DFT results

With r2SCAN, we obtain for RbZn2ScS4 (P-3m1) (temperature: 300) a lattice thermal conductivity in its best direction at 300 K by the Boltzmann equation in r2SCAN of 7.09 W/(m K), a lattice thermal conductivity in r2SCAN at 300 K in the worst direction of 3.67 W/(m K), a ratio of the lattice thermal conductivity in r2SCAN at 300 K in the best direction to that in the worst of 1.9, a mean lattice thermal conductivity with one isotope of each element at 300 K by the Boltzmann equation in r2SCAN of 6.07 W/(m K), a mean width of the phonons, as a share of their frequency, in r2SCAN at 300 K of 1.8 % and a share of the lattice thermal conductivity that is tunnelling between modes at 300 K by the Boltzmann equation in r2SCAN of 2 %. With r2SCAN, we obtain for GaB2P3O12 (I-4) (temperature: 300) a lattice thermal conductivity in its best direction at 300 K by the Boltzmann equation in r2SCAN of 9.51 W/(m K), a mean lattice thermal conductivity with one isotope of each element at 300 K by the Boltzmann equation in r2SCAN of 7.82 W/(m K), a share of the heat-carrying phonons' scattering that is by four-phonon collisions at 300 K by the Boltzmann equation in r2SCAN of 33 % and a free path beyond which half of the heat is carried at 300 K by the Boltzmann equation in r2SCAN of 14.4 nm. With r2SCAN, we obtain for Pd3Rb2Te4 (Fddd) (temperature: 300) a lattice thermal conductivity in its best direction at 300 K by the Boltzmann equation in r2SCAN of 0.68 W/(m K), a lattice thermal conductivity in its worst direction at 300 K by the Boltzmann equation in r2SCAN of 0.21 W/(m K), a ratio of the best direction's lattice thermal conductivity to the worst's at 300 K by the Boltzmann equation in r2SCAN of 3.31, a mean lattice thermal conductivity with one isotope of each element at 300 K by the Boltzmann equation in r2SCAN of 0.51 W/(m K), a mean width of the phonons, as a share of their frequency, in r2SCAN at 300 K of 3.1 % and a share of the lattice thermal conductivity that is tunnelling between modes in r2SCAN at 300 K of 16 %. With r2SCAN, we obtain for sulvanite VCu3S4 (temperature: 300) a lattice thermal conductivity in its best direction at 300 K by the Boltzmann equation in r2SCAN of 8.78 W/(m K), a mean lattice thermal conductivity with one isotope of each element at 300 K by the Boltzmann equation in r2SCAN of 8.86 W/(m K), a share of the heat-carrying phonons' scattering that is by four-phonon collisions at 300 K by the Boltzmann equation in r2SCAN of 12 % and a free path beyond which half of the heat is carried at 300 K by the Boltzmann equation in r2SCAN of 116.4 nm.